Computed values

thermal ALD of Mo on Mo(110) from Mo(PF3)6, then CH3CH2I, then H2 (doses: 10 Pa for 2 s then 100 Pa for 10 s then 100 Pa for 10 s, with 5 s purges) was studied in a mean-field microkinetic model on rev-vdW-DF2 (worse than guessing on published processes) (remark: this model missed its lab check; no growth of Mo, with solid MoC favoured; that may be false, as this functional puts deposition too far uphill), where its net growth per cycle (GPC) of Mo at 100 °C equals 0.00 atoms/nm², its net growth per cycle (GPC) of Mo at 200 °C equals 0.00 atoms/nm², its net growth per cycle (GPC) of Mo at 300 °C equals 0.00 atoms/nm² and its net growth per cycle (GPC) of Mo at 400 °C equals 0.00 atoms/nm².